| formula | system | method | ε$_{HOMO}$(R = 0.4 Å) [eV] | ε$_{HOMO}$(R = 0.45 Å) [eV] | ε$_{HOMO}$(R = 0.5 Å) [eV] | ε$_{HOMO}$(R = 0.6 Å) [eV] | ε$_{HOMO}$(R = 0.7 Å) [eV] | ε$_{HOMO}$(R = 0.8 Å) [eV] |
|---|---|---|---|---|---|---|---|---|
| isolated neutral Lu–Re atom pair | lowest electronic state found | scalar-relativistic r2SCAN | -3.45 | -3.33 | -2.16 | -4.63 | -5.00 | -6.10 |